Computed values

hexagonal Ba3In5 (space group P63/mmc, no. 194), lead substituting for indium (3-fold site), 1-in-20 replacement; HISS; electronic density of states near the Fermi level (within about 0.4 eV) 0.371 states/eV per atom
triclinic Sn5Ge6Si5 (space group P1, no. 1); DFT-HSE06; calculated largest spacing between adjacent energy levels near the Fermi level 0.337 eV; calculated energy separation between the highest filled and lowest empty states 0.337 eV
hexagonal Sc2Co12P7 (space group P-6, no. 174); DFT-r2SCAN; largest single-site spin moment (m_max) 1.069 Bohr magnetons
monoclinic AgCdInSe3 (space group Cm, no. 8), aluminum substituting for cadmium, 1-in-6 replacement; DFT-r2SCAN; a 14.19 Å; unit-cell parameter b 4.336 Å; c 6.096 Å; average nearest-neighbor distance at the 4-coordinate dopant site 2.431 Å; ΔV/V (per-atom volumes) -0.525 %